TlI3 in R-3m by r2SCAN → electronic dielectric constant 7.18
trigonal PbMg₂F₆ in P3̄1m by r²SCAN+rVV10 → crystal density 4.97 g/cm³, signed distance to the hull of all other phases (positive above) 37 meV/atom, atomisation energy per atom 4.75 eV per atom
tetragonal Ti₂Ru in I4/mmm by linear response in PBEsol → electron-phonon mass enhancement parameter λ 0.40
monoclinic CsSbSe₂ in P2₁/c by r²SCAN+rVV10 → crystal density 4.55 g/cm³, signed distance to the hull of all other phases (positive above) 31 meV/atom, atomisation energy per atom 3.06 eV per atom; vs expt.: density = 4.92 g/cm³ (direct density measurement)